Computed values

ωB97X-D3(BJ) gives gaseous InMe2(OCH2CF3)⁻ (doublet, anion of: dimethyl(2,2,2-trifluoroethoxo)indium) a Hirshfeld spin population on the 2,2,2-trifluoroethoxo ligand of 0.06.